Computed values

Formula; Symmetry; Case; Theory; Lattice thermal conductivity within one 100 nm grain (a) [W/(m K)]; Lattice thermal conductivity within one 100 nm grain (b) [W/(m K)]; Lattice thermal conductivity within one 100 nm grain (c) [W/(m K)]
CaMgSe2; R-3m; at 600 K; r2SCAN; 2.2; 2.2; 2.4